## cubic diamond (carbon), substitutional vanadium dopant, q = 0, S = 1/2, near-D2d symmetry
PBEsol on HSE06 geometries results
remark: not a gapped ground state in this method
N↑ − N↓ summed over all C atoms: 0.16 electrons
N↑ − N↓ summed over all V atoms: 0.84 electrons